Computed values

formula & symmetry & functional & atomic volume [Å³/atom] \\
\hline
MnPd2PtO6 & Cmmm & MACE-MPA-0 (machine-learned potential) & 11.7 \\